tetragonal CoPtRu2Al4 (P4mm) by GGA-PBEsol => lowest zone-center optical phonon frequency (negative if imaginary) 80.51 cm-1
orthorhombic CuAg (Pmma) by GGA-PBEsol => lowest zone-center optical phonon frequency (negative if imaginary) 77.91 cm-1, reflectivity at 589 nm 70.09 %, refractive index at a wavelength of 589 nm 1.185, k (589 nm) 3.328, k (193 nm) 1.337